{"compound": "Ti5S4", "space_group": "I4/m, No. 87", "system": "Cl_{S}, 1 in 12", "method": "SOGGA", "remark": "doubtful: it includes the strain energy of another functional's geometry", "energy of substitution [eV]": 1.17}
{"compound": "Ba2CaAu", "space_group": "P4/mmm", "method": "HSE06", "mean density of states in a window of roughly ±0.4 eV centred on EF [states/eV per atom]": 0.864}
{"compound": "Cs2RuF2I3Br", "space_group": "Fmm2", "method": "HSE06", "calculated band-gap energy [eV]": 1.92}
{"compound": "L10 CoNi (110) surface", "system": "3.4 Å film", "method": "PBEsol", "average nearest-neighbor distance ⟨dNN⟩ [Å]": 2.324, "slab thickness between the outermost nuclei [Å]": 1.608, "closest atom–atom distance [Å]": 2.299}